Calculated properties

[DFT-HSE06] Sm2O3 (space group P-3m1, No. 164) (remark: 4f levels left out): calculated band gap E_g = 5.5 eV; vs measured: Sm2O3 (cubic, Ia-3): band gap = 5.0 eV